## phenol adsorbed on Si(100)-(2×1), with one H on each dimer atom, molecular adsorption, coverage 0.85 nm⁻²
r²SCAN+rVV10 results
remark: not checked against measurements
adsorption energy (negative if bound): -0.34 eV